Calculated properties

r2SCAN+rVV10 predicts that the reaction Ti-O + NH3 → Ti-NH2 + H-O of one molecule with one Ti-O bond in TiO2 in non-crystalline form (transition state for attack at the Ti of one TiO6 unit, on a typical 1.92 Å bond whose leaving O is shared by 3 Ti at 97° and 155° to it) (remark: a learned potential made the glass; other bonds change too; the attacked bond doesn't fully break) has a q_Bader(attacked Ti) of 2.29 e, a QTAIM charge of the leaving O atom of -1.16 e, a net Bader charge on the reacting molecule's N of -1.41 e and an AIM charge on the hydrogen atom being transferred of 0.56 e.